Computed values

Task: estimate the r2SCAN+rVV10 result for H2O/chlorinated m-HfO2(-111) with 2.3 terminal + 6.9 bridging Cl nm⁻² (coverage 0.76 × 10¹⁴ cm⁻², molecular state).
Answer: min. d(O–Hf), adsorbate O to surface Hf 2.54 Å, min. d(H···Cl), H-bond with the adsorbed molecule's O-H as the donor 2.23 Å and largest Δr(O–H) upon adsorption 0.021 Å